Simulation summary

compound & space group & system & functional & result \\
\hline
ZnCl$_{2}$ & R-3m, rhombohedral & - & HSE03 & computed minimum vertical band gap 5.583 eV \\
MnCrO$_{4}$ & Cmmm, orthorhombic & - & SevenNet-0 (machine-learned potential) & arithmetic mean of the Voigt and Reuss shear moduli 52.72 GPa; Young's modulus (Voigt–Reuss–Hill average) 143.2 GPa \\
α-PbCsBr$_{3}$ & - & biaxially strained by -2% in the (111) plane & PET-OMat-S (machine-learned potential) & strain energy 2.098 meV/atom; average of the two in-plane principal stresses (tension taken as positive) -0.380 GPa \\
Ca$_{2}$RbAsSe & I-4m2, tetragonal & - & r2SCAN+D3(BJ) & computed minimum vertical band gap 1.133 eV \\